Simulation summary

According to PBEsol ΔSCF on r2SCAN+rVV10 geometries, a surface O atom (bonded to H and 3 La; 0.3 Å below the adsorbate-free surface's top heavy atom; one of 2 alike) beside reacted SiCl4 (split into Cl3Si (on O) and Cl (on La)) on hydroxylated hexagonal La₂O₃(0001) with a surface OH concentration of 10.0 × 10¹⁴ cm⁻² (θ = 0.83 nm⁻²) (remark: its lab check passed, but had no case like this; one of several forms of this termination; the surface is metastable, as it has a lower form; the substrate's O line converged slowly; other products may be lower; a little less sure, as it converged slowly) has a ΔBE(O 1s) vs. the substrate peak of 1.90 eV.
At the HSE06 on r2SCAN geometries level, an O atom (bonded to 3 Ga; 3.07 Å from the defect) at an O vacancy with one H 3.9 Å away (charge -1; as H on metal; the missing O was bonded to 2 Ga and 2 Zn; the metals nearest to the vacant site are Ga at 1.4 Å, Ga at 1.7 Å, Ga at 2.1 Å, Ga at 3.0 Å and Ga at 3.6 Å) in Ga-Zn-O in the amorphous phase (Ga:Zn at. ratio 5:1) (remark: such values missed their lab check; a learned potential made the glass; metals trap two of the electrons) shows a C_Q(¹⁷O) of -6.07 MHz.